[LDA] TaW3Se5Te3 (#156): formation energy from the elements = -0.26 eV atom⁻¹
[HSE06] Nb3Ni2 (P63/mmc): formation energy from the elements = 0.35 eV atom⁻¹